First-principles data

Compound; Symmetry; Method; Formation energy referenced to the F-43m phases of AlN and ScN [meV atom⁻¹]
ScAlN2; P-4m2; r2SCAN; 115.1